First-principles data

| Compound | Symmetry | Case | Theory | Result |
|---|---|---|---|---|
| CuH3Na2 | Cmce, orthorhombic | Ca on the Na site, site 8f at 0 0.15 0.57 | DD-RSH-CAM | trap level Et − Ev (+1/-1) 3.73 eV; trap depth Ec − Et (+1/-1) 1.07 eV |
| Hg2ZnS3 | Cmc21 | S vacancy, site 8b at 0.16 0.18 0.39 | DD-RSH-CAM | trap level Et − Ev (+2/0) 1.13 eV; trap depth Ec − Et (+2/0) 0.46 eV |